Calculated properties

1. bare Mo(110), Cl atom (bonded to 3 Mo of the surface) of reacted AlMe2Cl (split into C2H6Al (on Mo) and Cl (on Mo)), coverage 0.89 per nm²: r²SCAN+rVV10 (remark: other products may be lower) shortest bond length Cl-Mo (to the surface) 2.52 Å, longest bond length Cl-Mo (to the surface) 2.56 Å, height above the adsorbate-free surface's top heavy atom 1.9 Å